DFT results

cubic Li2PdAl(110) surface (F-43m), 10.8 Å film; DFT-PBEsol (remark: doubtful: it includes the strain energy of another functional's geometry); surface formation energy 1.05 J/m²
orthorhombic TaNbAsP(100) surface (Imm2), 6.7 Å film; DFT-PBEsol; surface formation energy 2.63 J/m²
Fe4Ni (Fmmm), (010) surface, 3.9 Å film; EAM (force field); surface formation energy 1.62 J/m²
NaCl-type lanthanum monosulfide(001) surface, 11.6 Å film; PET-OMat-S (machine-learned potential); surface formation energy 0.53 J/m²